{"formula": "VWGeSi3", "sg": "Amm2", "xc": "MACE-MPA-0 (machine-learned potential)", "bulk modulus K [GPa]": 198}
{"formula": "Fe-Co-Ni compound FeCo4Ni7", "sg": "No. 2", "xc": "PBEsol", "bulk modulus K [GPa]": 232}
{"formula": "BaLaPd2P2", "sg": "P-3m1", "xc": "PBEsol", "bulk modulus K [GPa]": 91}
{"formula": "HgCd2SSe2", "sg": "No. 1", "xc": "Stillinger-Weber (force field)", "bulk modulus K [GPa]": 56}
{"formula": "iron nickel arsenide (Fe2NiAs)", "sg": "No. 82", "xc": "PET-OMat-S (machine-learned potential)", "bulk modulus K [GPa]": 134}
{"formula": "Y4Pt4GaSn", "sg": "P4/m", "xc": "PET-OMAD-S (machine-learned potential)", "bulk modulus K [GPa]": 104}
{"formula": "Sc2S2Se", "sg": "No. 71", "xc": "PBEsol", "bulk modulus K [GPa]": 59}
{"formula": "Ru4Pd4Sb3As", "sg": "No. 215", "xc": "PBEsol", "bulk modulus K [GPa]": 173}
{"formula": "Ga12Sn3Sb6TeS2", "sg": "Fmm2", "xc": "r2SCAN", "bulk modulus K [GPa]": 49}
{"formula": "Mg4SiGeO8", "sg": "No. 156", "xc": "r2SCAN", "bulk modulus K [GPa]": 122}
{"formula": "niobium cobalt antimonide (Nb3CoSb)", "sg": "No. 11", "xc": "PBEsol", "bulk modulus K [GPa]": 164}
{"formula": "FrMnBr3", "sg": "P63/mmc", "xc": "LDA+U", "remark": "not the ground state", "bulk modulus K [GPa]": 20}